{"formula": "CaNiSi3", "sg": "I4mm", "case": "(100) surface, 6.1 Å film", "xc": "BEEF-vdW", "DOS near E_F (about ±0.2 eV) [states/eV per atom]": 0.512}
{"formula": "ScRu3Sn2", "sg": "P-3m1", "case": "(10-10) surface, 3.9 Å film", "xc": "BEEF-vdW", "DOS near E_F (about ±0.2 eV) [states/eV per atom]": 1.076}